Simulation summary

Compound	Space group	Case	Functional	Remark	Result
rhodium silicide (RhSi)	Pnma	interstitial H (H_i) diffusion, near-isotropic, value for the fastest direction, excluding tunneling, 1 bar H2 atmosphere, hypothetical dilute solution without compound formation	r2SCAN+rVV10 + harmonic transition-state theory on rescaled r2SCAN geometries and vibrations	not checked against measurements	log10 of the permeability in atoms/(m s) (100 °C) 4.5; log10 of the permeability in atoms/(m s) (400 °C) 11.1; log10 of the permeability in atoms/(m s) (800 °C) 14.2
Cu-Al compound CuAl2	I4/mcm	interstitial P (P_i) diffusion, along the fastest direction [001], p(P2) = 1 bar, assuming a dilute solution and no compound formation	RPBE + harmonic transition-state theory on rescaled r2SCAN geometries and vibrations	not checked against measurements	log10 of the permeability in atoms/(m s) (100 °C) 9.9; log10 of the permeability in atoms/(m s) (400 °C) 13.4; log10 of the permeability in atoms/(m s) (800 °C) 15.0
nickel silicide (Ni2Si)	Pnma	interstitial F (F_i) diffusion, along the fastest direction [010], p(F2) = 1 bar, assuming a dilute solution and no compound formation	RPBE + harmonic transition-state theory on rescaled r2SCAN geometries and vibrations	not checked against measurements	log10 of the permeability in atoms/(m s) (100 °C) -3.5; log10 of the permeability in atoms/(m s) (400 °C) 5.9; log10 of the permeability in atoms/(m s) (800 °C) 10.3
TiSi2	Cmcm	H migration by the interstitial mechanism, no tunneling, in the fastest direction, along [100], under 1 bar of H2, as if the solution stayed dilute and no compound formed	r2SCAN + harmonic transition-state theory	not checked against measurements	log10 of the permeability in atoms/(m s) (100 °C) 0.1; log10 of the permeability in atoms/(m s) (400 °C) 8.7; log10 of the permeability in atoms/(m s) (800 °C) 12.6
Ti	P6_3/mmc	interstitial B (B_i) diffusion, in the (001) plane, along the fastest direction, B2H6 and H2 at 1 bar each, hypothetical dilute solid solution with no compound phases	r2SCAN + harmonic transition-state theory	this method missed its lab check on diffusivities; beyond the dilute limit, so only a formal value	log10 of the permeability in atoms/(m s) (100 °C) 17.6; log10 of the permeability in atoms/(m s) (400 °C) 22.3; log10 of the permeability in atoms/(m s) (800 °C) 24.7
W	Pm-3n	interstitial O (O_i) diffusion, p(O2) = 1 bar, dilute-solution approximation, compound formation neglected	PBEsol + harmonic transition-state theory on rescaled r2SCAN geometries and vibrations	the same calculation in r2SCAN missed its lab check on diffusivities	log10 of the permeability in atoms/(m s) (800 °C) 14.3
Pd	Fm-3m	S migration by the interstitial mechanism, under 1 bar each of H2S and H2, as if the solution stayed dilute and no compound formed	r2SCAN+rVV10 + harmonic transition-state theory on rescaled r2SCAN geometries and vibrations	not checked against measurements; run without spin, though r2SCAN would give the crystal moments	log10 of the permeability in atoms/(m s) (100 °C) 1.7; log10 of the permeability in atoms/(m s) (400 °C) 9.7; log10 of the permeability in atoms/(m s) (800 °C) 13.6
Rh	Fm-3m	interstitial P (P_i) diffusion, p(P2) = 1 bar, dilute-solution approximation, compound formation neglected	r2SCAN+rVV10 + harmonic transition-state theory on rescaled r2SCAN geometries and vibrations	not checked against measurements; the small cell strains the saddle, raising its energy	log10 of the permeability in atoms/(m s) (400 °C) 3.1; log10 of the permeability in atoms/(m s) (800 °C) 8.6